crystal	case	functional	remark	result
amorphous phase of InGaZnO4 (3 K/ps quench)	O atom (neighbours Zn at 1.97 Å (which has 4 O), In at 2.10 Å (6 O), In at 2.27 Å (5 O), In at 2.45 Å (6 O)), defect-free, quenched sample 8, 1 eV broadening, energy scale calibrated to ZnO's measured peak	LAK with a full core hole on r²SCAN geometries	such values missed their lab check; a learned potential made the glass	O K-edge XANES onset energy at σ = 0.25 Mb 531.55 eV; O K-edge absorption centroid position in the 528–548 eV window 538.20 eV; energy of the 1st of 4 peaks in the oxygen K-edge X-ray absorption spectrum 533.4 eV; O K-edge XAS peak position (peak 2 of 4) 536.4 eV; photon energy at the 3rd of 4 O K-edge absorption maxima 542.4 eV; position of the 4th of 4 absorption peaks at the O K edge 545.0 eV
amorphous InGaO_x (In/Ga = 1/2)	O atom (neighbours Ga at 1.88 Å (which has 5 O), In at 2.11 Å (6 O), In at 2.14 Å (6 O), In at 2.43 Å (6 O)), defect-free, quenched sample 4, 1 eV broadening, energy scale calibrated to ZnO's measured peak	LAK with a full core hole on r²SCAN geometries	such values missed their lab check; a learned potential made the glass	O K-edge XANES onset energy at σ = 0.25 Mb 532.57 eV; O K-edge absorption centroid position in the 528–548 eV window 538.50 eV; energy of the 1st of 3 peaks in the oxygen K-edge X-ray absorption spectrum 534.5 eV; O K-edge XAS peak position (peak 2 of 3) 540.2 eV; photon energy at the 3rd of 3 O K-edge absorption maxima 542.4 eV
amorphous 1:3:6 indium-gallium-zinc oxide	O atom (neighbours Zn at 1.92 Å (which has 4 O), Zn at 1.94 Å (4 O), In at 2.02 Å (4 O)), defect-free, quenched sample 7, 1 eV broadening, energy scale calibrated to ZnO's measured peak	r²SCAN with a full core hole	such values missed their lab check; a learned potential made the glass	O K-edge XANES onset energy at σ = 0.25 Mb 531.39 eV; O K-edge absorption centroid position in the 528–548 eV window 538.44 eV; energy of the 1st of 3 peaks in the oxygen K-edge X-ray absorption spectrum 533.5 eV; O K-edge XAS peak position (peak 2 of 3) 535.6 eV; photon energy at the 3rd of 3 O K-edge absorption maxima 543.2 eV
amorphous 1:1:2 indium-gallium-zinc oxide	O atom (neighbours Zn at 1.89 Å (which has 4 O), Zn at 2.04 Å (5 O), Zn at 2.09 Å (4 O), Zn at 2.10 Å (4 O)), defect-free, quenched sample 6, 1 eV broadening, energy scale calibrated to ZnO's measured peak	LAK with a full core hole on r²SCAN geometries	such values missed their lab check; a learned potential made the glass	O K-edge XANES onset energy at σ = 0.25 Mb 531.92 eV; O K-edge absorption centroid position in the 528–548 eV window 538.24 eV; energy of the 1st of 3 peaks in the oxygen K-edge X-ray absorption spectrum 534.0 eV; O K-edge XAS peak position (peak 2 of 3) 535.3 eV; photon energy at the 3rd of 3 O K-edge absorption maxima 547.2 eV
amorphous Ga-Zn oxide (Ga:Zn = 2:1)	O atom (neighbours Ga at 1.89 Å (which has 5 O), Ga at 1.90 Å (4 O), Zn at 2.02 Å (4 O), Zn at 2.09 Å (4 O); 3.89 Å from the defect) at an O vacancy (charge +2; the missing O was bonded to 2 Ga and 2 Zn; nearest metals Ga at 2.1 Å, Ga at 2.3 Å, Zn at 2.4 Å, Zn at 2.7 Å and Ga at 3.6 Å), 1 eV broadening, energy scale calibrated to ZnO's measured peak	LAK with a full core hole on r²SCAN geometries	such values missed their lab check; a learned potential made the glass	O K-edge XANES onset energy at σ = 0.25 Mb 532.86 eV; O K-edge absorption centroid position in the 528–548 eV window 538.75 eV; energy of the 1st of 3 peaks in the oxygen K-edge X-ray absorption spectrum 534.8 eV; O K-edge XAS peak position (peak 2 of 3) 536.6 eV; photon energy at the 3rd of 3 O K-edge absorption maxima 539.4 eV
amorphous GaZnO_x (Ga/Zn = 1/2)	O atom (neighbours Ga at 1.83 Å (which has 4 O), Zn at 1.90 Å (3 O), Zn at 2.01 Å (4 O); 2.82 Å from the defect) at an O vacancy (charge 0; the missing O was bonded to 1 Ga and 3 Zn; nearest metals Zn at 1.5 Å, Ga at 1.7 Å, Zn at 2.0 Å, Zn at 3.1 Å and Zn at 3.2 Å), 1 eV broadening, energy scale calibrated to ZnO's measured peak	r²SCAN with half a core hole	such values missed their lab check; a learned potential made the glass	O K-edge XANES onset energy at σ = 0.25 Mb 531.32 eV; O K-edge absorption centroid position in the 528–548 eV window 539.17 eV; energy of the 1st of 5 peaks in the oxygen K-edge X-ray absorption spectrum 535.5 eV; O K-edge XAS peak position (peak 2 of 5) 537.7 eV; photon energy at the 3rd of 5 O K-edge absorption maxima 540.4 eV; position of the 4th of 5 absorption peaks at the O K edge 542.9 eV
amorphous In-Ga-Zn oxide (In:Ga:Zn = 4:1:1)	O atom (of a hydroxyl; neighbours In at 2.28 Å (which has 6 O), In at 2.41 Å (6 O), In at 2.48 Å (6 O); H at 0.965 Å; 0.97 Å from the defect) at interstitial H (charge +1; as a hydroxyl; nearest metals In at 2.7 Å, Zn at 2.7 Å, Zn at 2.8 Å, In at 2.8 Å and In at 2.9 Å), 1 eV broadening, energy scale calibrated to ZnO's measured peak	r²SCAN with a full core hole	such values missed their lab check; a learned potential made the glass	O K-edge XANES onset energy at σ = 0.25 Mb 532.62 eV; O K-edge absorption centroid position in the 528–548 eV window 538.73 eV; energy of the 1st of 3 peaks in the oxygen K-edge X-ray absorption spectrum 534.5 eV; O K-edge XAS peak position (peak 2 of 3) 536.0 eV; photon energy at the 3rd of 3 O K-edge absorption maxima 547.3 eV
amorphous In-Ga-Zn oxide (In:Ga:Zn = 2:1:1)	O atom (neighbours Zn at 1.99 Å (which has 4 O), Zn at 2.02 Å (5 O), Zn at 2.06 Å (4 O), In at 2.22 Å (6 O)), defect-free, quenched sample 6, 1 eV broadening, energy scale calibrated to ZnO's measured peak	r²SCAN with half a core hole	such values missed their lab check; a learned potential made the glass	O K-edge XANES onset energy at σ = 0.25 Mb 532.03 eV; O K-edge absorption centroid position in the 528–548 eV window 538.61 eV; energy of the 1st of 3 peaks in the oxygen K-edge X-ray absorption spectrum 534.6 eV; O K-edge XAS peak position (peak 2 of 3) 537.4 eV; photon energy at the 3rd of 3 O K-edge absorption maxima 542.9 eV
amorphous InGaO_x (In/Ga = 2/1)	O atom (neighbours Ga at 1.83 Å (which has 5 O), In at 2.03 Å (5 O), In at 2.14 Å (5 O)), defect-free, quenched sample 4, 1 eV broadening, energy scale calibrated to ZnO's measured peak	r²SCAN with a full core hole	such values missed their lab check; a learned potential made the glass	O K-edge XANES onset energy at σ = 0.25 Mb 532.03 eV; O K-edge absorption centroid position in the 528–548 eV window 538.60 eV; energy of the 1st of 4 peaks in the oxygen K-edge X-ray absorption spectrum 534.4 eV; O K-edge XAS peak position (peak 2 of 4) 537.1 eV; photon energy at the 3rd of 4 O K-edge absorption maxima 540.5 eV; position of the 4th of 4 absorption peaks at the O K edge 547.1 eV
amorphous 1:4:1 indium-gallium-zinc oxide	O atom (neighbours Ga at 1.82 Å (which has 4 O), Zn at 2.00 Å (4 O), In at 2.12 Å (6 O)), defect-free, quenched sample 6, 1 eV broadening, energy scale calibrated to ZnO's measured peak	r²SCAN with a full core hole	such values missed their lab check; a learned potential made the glass	O K-edge XANES onset energy at σ = 0.25 Mb 531.54 eV; O K-edge absorption centroid position in the 528–548 eV window 538.56 eV; energy of the 1st of 3 peaks in the oxygen K-edge X-ray absorption spectrum 534.2 eV; O K-edge XAS peak position (peak 2 of 3) 538.1 eV; photon energy at the 3rd of 3 O K-edge absorption maxima 545.4 eV
amorphous 5:1:6 indium-gallium-zinc oxide	O atom (neighbours In at 2.06 Å (which has 6 O), In at 2.08 Å (5 O), In at 2.14 Å (6 O); 3.62 Å from the defect) at an O vacancy (charge 0; the missing O was bonded to 4 Zn; nearest metals Zn at 1.5 Å, Zn at 1.6 Å, Zn at 1.7 Å, Zn at 2.9 Å and Zn at 3.2 Å), 1 eV broadening, energy scale calibrated to ZnO's measured peak	r²SCAN with a full core hole	such values missed their lab check; a learned potential made the glass	O K-edge XANES onset energy at σ = 0.25 Mb 531.39 eV; O K-edge absorption centroid position in the 528–548 eV window 538.36 eV; energy of the 1st of 2 peaks in the oxygen K-edge X-ray absorption spectrum 533.1 eV; O K-edge XAS peak position (peak 2 of 2) 537.6 eV
amorphous In2O3	O atom (neighbours In at 2.13 Å (which has 6 O), In at 2.15 Å (6 O), In at 2.21 Å (6 O), In at 2.46 Å (6 O)), defect-free, quenched sample 7, 1 eV broadening, energy scale calibrated to ZnO's measured peak	r²SCAN with half a core hole	such values missed their lab check; a learned potential made the glass	O K-edge XANES onset energy at σ = 0.25 Mb 531.51 eV; O K-edge absorption centroid position in the 528–548 eV window 538.30 eV; energy of the 1st of 2 peaks in the oxygen K-edge X-ray absorption spectrum 533.5 eV; O K-edge XAS peak position (peak 2 of 2) 538.9 eV
amorphous GaZnO_x (Ga/Zn = 5/1)	O atom (of a hydroxyl; neighbours Ga at 1.92 Å (which has 4 O), Ga at 1.95 Å (5 O); H at 0.993 Å; 0.99 Å from the defect) at interstitial H (charge +1; as a hydroxyl; nearest metals Ga at 2.3 Å, Ga at 2.4 Å, Ga at 2.7 Å, Ga at 2.9 Å and Ga at 3.0 Å), 1 eV broadening, energy scale calibrated to ZnO's measured peak	r²SCAN with half a core hole	such values missed their lab check; a learned potential made the glass	O K-edge XANES onset energy at σ = 0.25 Mb 534.28 eV; O K-edge absorption centroid position in the 528–548 eV window 540.40 eV; energy of the 1st of 3 peaks in the oxygen K-edge X-ray absorption spectrum 535.9 eV; O K-edge XAS peak position (peak 2 of 3) 539.5 eV; photon energy at the 3rd of 3 O K-edge absorption maxima 542.2 eV
amorphous In-Ga-Zn oxide (In:Ga:Zn = 3:2:1)	O atom (neighbours Ga at 1.83 Å (which has 4 O), Ga at 1.88 Å (4 O), Ga at 1.92 Å (5 O); 2.4 Å from the defect) at an O vacancy (charge 0; the missing O was bonded to 2 In and 2 Ga; nearest metals In at 1.9 Å, Ga at 2.2 Å, In at 2.3 Å, Ga at 2.4 Å and In at 2.9 Å), 1 eV broadening, energy scale calibrated to ZnO's measured peak	r²SCAN with a full core hole	such values missed their lab check; a learned potential made the glass	O K-edge XANES onset energy at σ = 0.25 Mb 532.85 eV; O K-edge absorption centroid position in the 528–548 eV window 538.91 eV; energy of the 1st of 3 peaks in the oxygen K-edge X-ray absorption spectrum 535.4 eV; O K-edge XAS peak position (peak 2 of 3) 536.9 eV; photon energy at the 3rd of 3 O K-edge absorption maxima 541.6 eV
amorphous In-Ga-Zn oxide (In:Ga:Zn = 3:1:1)	O atom (neighbours Ga at 1.90 Å (which has 4 O), In at 2.15 Å (5 O), In at 2.32 Å (6 O), In at 2.32 Å (6 O); 2.04 Å from the defect) at an O vacancy (charge +2; the missing O was bonded to 2 In and 1 Ga; nearest metals Ga at 1.8 Å, In at 2.0 Å, In at 2.5 Å, In at 3.4 Å and Zn at 3.5 Å), 1 eV broadening, energy scale calibrated to ZnO's measured peak	r²SCAN with half a core hole	such values missed their lab check; a learned potential made the glass; includes a lasting rearrangement of the glass	O K-edge XANES onset energy at σ = 0.25 Mb 531.76 eV; O K-edge absorption centroid position in the 528–548 eV window 538.48 eV; energy of the 1st of 3 peaks in the oxygen K-edge X-ray absorption spectrum 534.1 eV; O K-edge XAS peak position (peak 2 of 3) 536.6 eV; photon energy at the 3rd of 3 O K-edge absorption maxima 538.8 eV
amorphous In-Zn oxide (In:Zn = 1:2)	O atom (neighbours Zn at 2.00 Å (which has 4 O), Zn at 2.05 Å (4 O), In at 2.20 Å (6 O), In at 2.22 Å (5 O)), defect-free, quenched sample 7, 1 eV broadening, energy scale calibrated to ZnO's measured peak	LAK with a full core hole on r²SCAN geometries	such values missed their lab check; a learned potential made the glass	O K-edge XANES onset energy at σ = 0.25 Mb 531.52 eV; O K-edge absorption centroid position in the 528–548 eV window 538.41 eV; energy of the 1st of 3 peaks in the oxygen K-edge X-ray absorption spectrum 534.3 eV; O K-edge XAS peak position (peak 2 of 3) 538.3 eV; photon energy at the 3rd of 3 O K-edge absorption maxima 541.2 eV